orthorhombic CaMg$_{3}$O$_{4}$ [Cmmm], p-type carriers by HSE06 + spin-orbit coupling => 900 K Seebeck coefficient when doped to 1e+18 carriers per cubic centimeter 808 uV/K, 900 K Seebeck coefficient when doped to 1e+19 carriers per cubic centimeter 610 uV/K, 900 K Seebeck coefficient when doped to 1e+20 carriers per cubic centimeter 414 uV/K, 900 K Seebeck coefficient when doped to 1e+21 carriers per cubic centimeter 229 uV/K
tetragonal Sr$_{2}$ScO$_{3}$F [P4/nmm], p-type carriers by r2SCAN + spin-orbit coupling => 900 K Seebeck coefficient when doped to 1e+18 carriers per cubic centimeter 759 uV/K, 900 K Seebeck coefficient when doped to 1e+19 carriers per cubic centimeter 561 uV/K, 900 K Seebeck coefficient when doped to 1e+20 carriers per cubic centimeter 364 uV/K, 900 K Seebeck coefficient when doped to 1e+21 carriers per cubic centimeter 187 uV/K
monoclinic Mg$_{2}$AsPO$_{7}$ [Cm], p-type carriers by r2SCAN + spin-orbit coupling => 900 K Seebeck coefficient when doped to 1e+18 carriers per cubic centimeter 807 uV/K, 900 K Seebeck coefficient when doped to 1e+19 carriers per cubic centimeter 609 uV/K, 900 K Seebeck coefficient when doped to 1e+20 carriers per cubic centimeter 411 uV/K, 900 K Seebeck coefficient when doped to 1e+21 carriers per cubic centimeter 217 uV/K
monoclinic Ca$_{6}$Se$_{5}$S [C2/m], electrons as charge carriers by r2SCAN + spin-orbit coupling => 900 K Seebeck coefficient when doped to 1e+18 carriers per cubic centimeter -638 uV/K, 900 K Seebeck coefficient when doped to 1e+19 carriers per cubic centimeter -440 uV/K, 900 K Seebeck coefficient when doped to 1e+20 carriers per cubic centimeter -246 uV/K, 900 K Seebeck coefficient when doped to 1e+21 carriers per cubic centimeter -84 uV/K
ZnSc2O4 [Fd-3m], electrons by HSE06 + spin-orbit coupling => 900 K Seebeck coefficient when doped to 1e+18 carriers per cubic centimeter -539 uV/K, 900 K Seebeck coefficient when doped to 1e+19 carriers per cubic centimeter -343 uV/K, 900 K Seebeck coefficient when doped to 1e+20 carriers per cubic centimeter -161 uV/K
LiHgPO₄ [P4̄2₁m], free holes by r2SCAN + spin-orbit coupling => 900 K Seebeck coefficient when doped to 1e+18 carriers per cubic centimeter 816 uV/K, 900 K Seebeck coefficient when doped to 1e+19 carriers per cubic centimeter 617 uV/K, 900 K Seebeck coefficient when doped to 1e+20 carriers per cubic centimeter 419 uV/K, 900 K Seebeck coefficient when doped to 1e+21 carriers per cubic centimeter 220 uV/K
Li8PtO6 [R-3], electrons by r2SCAN + spin-orbit coupling => 900 K Seebeck coefficient when doped to 1e+18 carriers per cubic centimeter -830 uV/K, 900 K Seebeck coefficient when doped to 1e+19 carriers per cubic centimeter -631 uV/K, 900 K Seebeck coefficient when doped to 1e+20 carriers per cubic centimeter -433 uV/K, 900 K Seebeck coefficient when doped to 1e+21 carriers per cubic centimeter -233 uV/K
MgZnTe2 [R3m], electrons by HSE06 + spin-orbit coupling => 900 K Seebeck coefficient when doped to 1e+18 carriers per cubic centimeter -401 uV/K, 900 K Seebeck coefficient when doped to 1e+19 carriers per cubic centimeter -214 uV/K, 900 K Seebeck coefficient when doped to 1e+20 carriers per cubic centimeter -90 uV/K
NiPt2Se6 [C2/m], electrons by r2SCAN + spin-orbit coupling (remark: The undoped crystal's own electrons and holes change the coefficient by 10 μV/K or more up to 10²⁰ per cm³ at 300 K, up to 10²¹ at 600 K and up to 10²¹ at 900 K, and the second set's often at heavier doping and lower temperature too. Those values hang on the overlap, and on giving electrons and holes the same relaxation time. r2SCAN can close a real gap. HSE06 gives these bands a gap of 0.11 eV) => 900 K Seebeck coefficient when doped to 1e+18 carriers per cubic centimeter -59 uV/K, 900 K Seebeck coefficient when doped to 1e+19 carriers per cubic centimeter -60 uV/K, 900 K Seebeck coefficient when doped to 1e+20 carriers per cubic centimeter -71 uV/K, 900 K Seebeck coefficient when doped to 1e+21 carriers per cubic centimeter -101 uV/K
monoclinic C$_{14}$H$_{16}$N$_{14}$Zn [C2/m], electrons as charge carriers by r2SCAN + spin-orbit coupling => 900 K Seebeck coefficient when doped to 1e+18 carriers per cubic centimeter -709 uV/K, 900 K Seebeck coefficient when doped to 1e+19 carriers per cubic centimeter -511 uV/K, 900 K Seebeck coefficient when doped to 1e+20 carriers per cubic centimeter -313 uV/K, 900 K Seebeck coefficient when doped to 1e+21 carriers per cubic centimeter -119 uV/K
rhombohedral GaSiTe [R$\bar{3}$m], electrons as charge carriers by HSE06 + spin-orbit coupling => 900 K Seebeck coefficient when doped to 1e+18 carriers per cubic centimeter -642 uV/K, 900 K Seebeck coefficient when doped to 1e+19 carriers per cubic centimeter -453 uV/K, 900 K Seebeck coefficient when doped to 1e+20 carriers per cubic centimeter -264 uV/K, 900 K Seebeck coefficient when doped to 1e+21 carriers per cubic centimeter -121 uV/K
monoclinic NbSeBr$_{3}$ [P2/c], p-type carriers by HSE06 + spin-orbit coupling => 900 K Seebeck coefficient when doped to 1e+18 carriers per cubic centimeter 712 uV/K, 900 K Seebeck coefficient when doped to 1e+19 carriers per cubic centimeter 514 uV/K, 900 K Seebeck coefficient when doped to 1e+20 carriers per cubic centimeter 316 uV/K, 900 K Seebeck coefficient when doped to 1e+21 carriers per cubic centimeter 120 uV/K